Simulation summary

HSE06 predicts that O-vacancy defect near the interface of an amorphous HfO2 film on amorphous Al2O3 (0.1 Å into the amorphous Al2O3 from interface 1) (remark: one site in one model; shallow levels aren't counted; probably a metastable form; a lower structure may be missing) has a stable charge state at the VBM of amorphous HfO2 of 2 e.